First-principles data

Formula  Symmetry  Case  Method  Remark  Result  lab value
HfO₂ (hafnium oxide)  Pca2₁, No. 29  Y_{Hf}–Ta_{Hf} pair  PBE0  some electrons of Ta_Hf–Y_Hf(-3) may be the host's own; some electrons of Ta_Hf–Y_Hf(-4) may be the host's own  transition level above valence band (-3/-4) 5.90 eV  -
ordered BaSe₀.₅S₀.₅  R-3m, No. 166  N_{S} defect  r2SCAN+rVV10 with HSE06 band edges  -  transition level above valence band (0/-1) 1.82 eV; transition level below conduction band (0/-1) 1.08 eV  -
AsBi₃Te₆  R3m, No. 160  V_{Bi} defect, site 3a at 0 0 0.51  r2SCAN+rVV10 with HSE06 band edges  -  transition level above valence band (+1/-3) 0.12 eV; transition level below conduction band (+1/-3) 0.53 eV  -
MgMoO₄·H₂O  P-1, No. 2  Al_{Mg} defect  r2SCAN with HSE06 band edges  further charges may be stable  transition level above valence band (+1/0) 4.87 eV; transition level below conduction band (+1/0) 0.82 eV  -
stibioclaudetite (AsO₃Sb)  -  Ge_{As} defect  r2SCAN+rVV10 with HSE06 band edges  further charges may be stable  transition level above valence band (+1/-1) 1.80 eV; transition level below conduction band (+1/-1) 2.69 eV  -
CuS₃ScSr  Cmcm, No. 63  Mg_{Cu} defect  r2SCAN with HSE06 band edges  -  transition level above valence band (+1/0) 1.85 eV; transition level below conduction band (+1/0) 0.03 eV  -
Ag2BiSbS4  Imma  S vacancy, site 8h at 0 0.0 0.75  DD-RSH-CAM  further charges may be stable; By its imaginary polar vibration the perfect crystal would distort at 0 K, and these numbers are for the undistorted form  transition level above valence band (+2/0) 0.50 eV; transition level below conduction band (+2/0) 0.44 eV  -
Al₅C₃N  P6₃/mmc, No. 194  N_{Al} defect, site 4f at 1/3 2/3 0.05  DD-RSH-CAM  further charges may be stable  transition level above valence band (0/-3) 1.86 eV; transition level below conduction band (0/-3) 0.71 eV; transition level above valence band (-3/-4) 1.89 eV; transition level below conduction band (-3/-4) 0.69 eV  -
YIn3S6  P21/m  Mg on In's site, site 2e at 0.6 0.25 0.17  r2SCAN with HSE06 band edges  -  transition level above valence band (+1/0) 0.14 eV; transition level below conduction band (+1/0) 1.83 eV; transition level above valence band (0/-1) 0.30 eV; transition level below conduction band (0/-1) 1.68 eV  -
Se₂TeZn₃  Cc, No. 9  Se_{Zn} defect, site 4a at 0.03 0.41 0.02  hybrid DFT (HSE06)  -  transition level above valence band (-1/-2) 1.61 eV; transition level below conduction band (-1/-2) 0.66 eV  -
silicon-I  -  Na_{Si} defect  r2SCAN with HSE06 band edges  -  transition level above valence band (+1/0) 0.48 eV; transition level below conduction band (+1/0) 0.67 eV; transition level above valence band (0/-1) 1.01 eV; transition level below conduction band (0/-1) 0.14 eV; transition level above valence band (-1/-2) 1.05 eV; transition level below conduction band (-1/-2) 0.10 eV  Si (Fd-3m): defect level below the conduction band 0.0315 eV (for Na, donor, electrical)
BaPt₂S₃  P4₁2₁2, No. 92  F_{S} defect, site 8b at 0.17 0.26 0.75  hybrid DFT (HSE06)  further charges may be stable  transition level above valence band (+1/-1) 0.96 eV; transition level below conduction band (+1/-1) 1.12 eV  -